Computed values

PBEsol run on wurtzite ZnO with Be on 8.33% of the cation sites, stress-free, one quasi-random Zn44Be4O48 cell, single domain (remark: not checked against measurements) finished: piezoelectric constant e33 = 1.20 C/m², piezoelectric constant e31 = -0.63 C/m², piezoelectric constant e15 = -0.48 C/m², piezoelectric constant e31,f of a clamped film = -1.21 C/m²
RPBE//rev-vdW-DF2 run on Al(Me-amd) adsorbed on Al-terminated θ-CuAl2(001) precovered with 8.2 N per nm², 1.46 nm² cell, Me-amd: N,N'-dimethylacetamidinate (remark: the same calculation in rev-vdW-DF2 missed its lab check on clean surfaces; the surface itself rearranges; the search may have missed a lower arrangement of the layer; may include a further rebuilding of the surface; it binds differently on the clean surface) finished: change in adsorption energy from the clean surface (positive if weaker) = -0.84 eV
harmonic transition-state theory on RPBE//rev-vdW-DF2 run on the reaction acac* + N2H4* → Hacac* + NH2NH* on Mo(110), Hacac: acetylacetone (enol), acac: acetylacetonate finished: log10 of the backward rate constant in s⁻¹ (300 °C, per site at unit coverages) = 6.7
PBEsol run on diffusion of the interstitial N along the Σ3 (111)[1-10] symmetric tilt grain boundary in CsCl-type RhAl (remark: not checked against measurements) finished: migration barrier (along [1-10]) = 0.51 eV, migration barrier (along [11-2]) = 0.51 eV, migration barrier in the easiest direction minus the bulk's = 0.39 eV, migration barrier in the easiest direction minus the bulk's, plus the segregation energy = -0.88 eV
CCSD(T)//PBE0-D3(BJ) run on gas-phase reaction GaH2Cl → GaH + HCl (remark: not checked against measurements) finished: reaction enthalpy at 298 K = 175.2 kJ/mol
HSE06 run on monoclinic HfO2 [P2_1/c], Al on the Hf site (AlHf), charge +1, spin 1, about C1 symmetry, nucleus: O with 3 Hf at 2.03 to 2.18 Å, 2.71 Å from the atom with the most spin (remark: a lower, rearranged state exists; the sign means little, as η is near 1) finished: quadrupole coupling eQVzz/h of ¹⁷O = 1.28 MHz, field-gradient asymmetry η = 0.99
DD-PBE0 run on interstitial oxygen in amorphous indium gallium oxide (In:Ga = 3:1), site that forms a peroxide in charge state 0, with one O bonded to Ga at 1.90 Å and In at 2.24 and 2.45 Å and the other to In at 2.18 and 2.28 Å, E_F at the CBM, referenced to ½O2 (remark: a learned potential made the glass; not checked against measurements, and a related check on crystals missed; one site in one model) finished: formation energy (charge 0) = 0.88 eV, formation energy (charge -2) = -0.86 eV
RPA@PBEsol//r²SCAN+rVV10 run on clean alpha-phase Al2O3(0001) substrate after HfCl4 adsorption, non-dissociative adsorption, θ = 0.73 nm⁻² (remark: not checked against measurements; at best metastable, as a reacted form is lower in r2SCAN+rVV10) finished: adsorption energy (negative if bound) = -4.03 eV
r²SCAN+rVV10 run on 2H-MoS2 [P6_3/mmc], O on the S site (OS) finished: Bader charge of the O atom (defect charge 0) = -1.05 e
RPBE run on RuAl [Pm-3m], (112)[11-1] shear loading, all other σ_ij = 0 (remark: not checked against measurements; in r2SCAN an instability sets in before the peak) finished: engineering shear strain at the peak stress = 26.1 %
HSE06 on r²SCAN geometries run on amorphous Ga-Zn oxide (Ga:Zn = 1:1), Zn atom (neighbours O at 1.92, 1.92 and 2.00 Å; nearest metal Ga at 2.68 Å; 1.82 Å from the defect) at an O vacancy (charge +1; the missing O was bonded to 1 Ga and 2 Zn; nearest metals Ga at 1.6 Å, Zn at 1.8 Å, Zn at 2.3 Å, Ga at 3.1 Å and Ga at 3.5 Å) (remark: a learned potential made the glass; this form is never the stable one in HSE06) finished: net s spin on the atom (in its PAW sphere) = 0.021 electrons, net p spin on the atom (in its PAW sphere) = 0.042 electrons, net d spin on the atom (in its PAW sphere) = 0.018 electrons
ωB97M-V//PBE0-D3(BJ) run on gas-phase reaction HfCl3(NHMe) → HfCl3 + NHMe (remark: not checked against measurements) finished: bond dissociation enthalpy at 298 K = 419.3 kJ/mol, Gibbs energy of reaction at 298 K and 1 bar = 370 kJ/mol, Gibbs energy of reaction at 500 K and 1 bar = 335 kJ/mol, Gibbs energy of reaction at 700 K and 1 bar = 302 kJ/mol
PBEsol + a Boltzmann size-effect model run on B19 MoRh [Pmma], (011) top surface, current in that plane and perpendicular to [100], single crystal with fully diffuse surfaces (remark: not checked against measurements; its bulk resistivity comes from a calculation that missed its lab check; the lattice has imaginary phonons at 295 K in one or more functionals) finished: thin-film resistivity at 295 K (5 nm thick) = 17.9 μΩ cm, thin-film resistivity at 295 K (10 nm thick) = 14.4 μΩ cm, thin-film resistivity at 295 K (20 nm thick) = 12.5 μΩ cm
ωB97M-V//ωB97X-D3(BJ) run on intermediate minimum on the potential energy surface for the gas-phase ligand exchange AlF3 + BCl3 → AlClF2 + BCl2F, singlet state, old and new bonds both present (remark: not checked against measurements) finished: enthalpy at 298 K relative to the separated reactants = -71.0 kJ/mol
r2SCAN run on amorphous In-Zn oxide (In:Zn = 1:3), Zn atom (bonded to 4 O at 1.95 to 2.00 Å), defect-free, quenched sample 2 (remark: such values missed their lab check; a learned potential made the glass) finished: quadrupole coupling C_Q of ⁶⁷Zn = -12.6 MHz, field-gradient asymmetry η = 0.26
rev-vdW-DF2 run on bond scission of adsorbed CCH2CH2CCCHCHC that gives CCHCH2CCCHCHC* and H* on ruthenium (0001) (remark: not checked against measurements) finished: reaction energy (each species adsorbed separately) = -0.14 eV
PBEsol run on ZnInGaO4 [R3m], Sb on the Ga site (SbGa), ordered approximant, zero net defect charge (remark: its small supercell probably lowers the symmetry) finished: distance from Sb to O (the 5th nearest O) = 2.14 Å, stretching force constant between Sb and O (the 5th nearest O) = 5.0 eV/Å²
r²SCAN+rVV10 run on freestanding (011)-oriented ZrO2 thin film 4 cation layers thick, cut from the ferroelectric orthorhombic Pca2_1 phase, polarization along c, per 38 Å² cell: 3 H2O on each side, 1 H⁺ removed from the positive side and added to the negative side (remark: the same calculation in HSE06 missed its lab check; some molecules are loosely bound and turn easily; sensitive to the arrangement of H; the k-mesh can miss a band edge) finished: ionisation energy (from the bulk band edge, polarization's positive face) = 6.79 eV, ionisation energy (from the bulk band edge, polarization's negative face) = 6.76 eV
transition-state theory with Eckart tunneling on r²SCAN-D4//ωB97X-D3(BJ) run on gas-phase oxidative addition of CH3OH to Co(CO)2(NO) to form CoH(CH3O)(CO)2(NO) (remark: the same calculation in ωB97M-V missed its lab check on rates; spin-contaminated; may be far slower at low pressure) finished: log10 of the rate constant in cm³ molecule⁻¹ s⁻¹ (100 °C, high-pressure limit) = -26.9, log10 of the rate constant in cm³ molecule⁻¹ s⁻¹ (200 °C, high-pressure limit) = -24.3, log10 of the rate constant in cm³ molecule⁻¹ s⁻¹ (300 °C, high-pressure limit) = -22.5, log10 of the rate constant in cm³ molecule⁻¹ s⁻¹ (400 °C, high-pressure limit) = -21.3
r²SCAN+rVV10 run on a free-standing (110) film of 4 cation layers cut from polar orthorhombic (Pca21) Hf0.5Zr0.5O2, polar axis c, Hf and Zr in alternate planes, bare (remark: this method missed its lab check) finished: change from the bulk in the spacing between cation layers 1 and 2 (counted from the surface, mean of both faces) = -22.9 %, change from the bulk in the spacing between cation layers 2 and 3 (counted from the surface, mean of both faces) = 15.8 %
PBE0-D3(BJ)/SMD//B3LYP-D4 with no outer waters run on the aqueous equilibrium [Pd(NH3)(H2O)3]²⁺ + NH3 ⇌ [Pd(NH3)2(H2O)2]²⁺ + H2O (remark: the same calculation in ωB97M-V/SMD missed its lab check; the method's mean absolute error on like measurements is 8.8 log units) finished: log10 of the binding constant at 25 °C = 14.4
harmonic transition-state theory on r²SCAN+rVV10//rev-vdW-DF2 run on reaction Ir(acac)2* + O* → Ir(acac)* + CH3C(O)2CHC(CH3)O* on Ir(111), acac: acetylacetonate (remark: the same calculation in rev-vdW-DF2 missed its lab check on barriers; the saddle is only one stage's, and another may be higher; a lower path, on which other bonds change too, may exist; a much lower path may exist; DFT didn't follow the whole path) finished: log10 of the forward rate constant in s⁻¹ (200 °C, per site at unit coverages) = -14.1, log10 of the forward rate constant in s⁻¹ (300 °C, per site at unit coverages) = -9.3, log10 of the forward rate constant in s⁻¹ (400 °C, per site at unit coverages) = -5.9, log10 of the backward rate constant in s⁻¹ (300 °C, per site at unit coverages) = -9.3
rev-vdW-DF2//r²SCAN+rVV10 run on amorphous SiO2 with 4.1 OH per nm², (cyclopentadienyl)trimethoxohafnium adsorbed, 1.45 nm² cell (remark: not checked against measurements; one patch of a glass that a learned potential made; the slab has a lower form) finished: molecular adsorption energy (negative if bound) = -1.36 eV
PBEsol on r²SCAN+rVV10 geometries run on BaSnO3 (perovskite), (001) epitaxial film at a biaxial misfit strain of -1%, P4/mmm phase, pseudocubic axes chosen so that a ≤ b (remark: this method missed its lab check; functionals give different space groups) finished: optical permittivity along a = 4.84, optical permittivity along b = 4.84, optical permittivity along c = 4.88